First-principles data

Q: What does PBE0-D3(BJ) give for gaseous Ga(EtCp)?
A: The shortest Ga-C distance (centre to ligand) is 2.406 Å, the longest Ga-C distance (centre to ligand) is 2.426 Å, the intrinsic atomic orbital charge on the central Ga is 0.26 e and the Bader charge on the central Ga is 0.49 e.

Q: What does PBE0-D3(BJ) give for gaseous GaMe2(nBu)?
A: The shortest Ga-C distance (centre to ligand) is 1.967 Å, the longest Ga-C distance (centre to ligand) is 1.974 Å, the intrinsic atomic orbital charge on the central Ga is 0.89 e and the Bader charge on the central Ga is 1.31 e.